DFT results

Within TASK, P on In's site near the interface of Al2O3 on In-terminated InP(001) (3.0 Å into the InP from interface 1, the upper cation-terminated (001) face of InP against Al2O3, at a site bonded to 4 P) (remark: one site in one model; includes a wider rearrangement of the stack; not converged with the cell's size; the same calculation in HSE06 missed its lab check) is found to have a transition level above valence band of InP (+2/0) of 0.44 eV.